DFT results

Crystal, System, Theory, Remark, Binding energy E_b of the tungsten 4f7/2 level with respect to the Fermi energy after calibration to one experimental line [eV], W 4f7/2 core-level shift with respect to the substrate line [eV]
bare W(110), "surface W atom (bonded to H and 10 W, and to C of the adsorbate; level with the adsorbate-free surface's top heavy atom; one of 4 alike) beside reacted HfCp2Me2 (split into C10H10Hf (on W) and 2 × CH3 (on W)), coverage 0.88 per nm²", PBEsol ΔSCF on r2SCAN+rVV10 geometries, "its lab check passed, but had no case like this; other products may be lower", 31.22, -0.17